DFT results

Within WC, the Ag-Cu compound AgCu2 (No. 139) is found to have a near-Fermi-level density of states (DOS, window half-width ≈ 0.4 eV) of 0.300 states/eV per atom.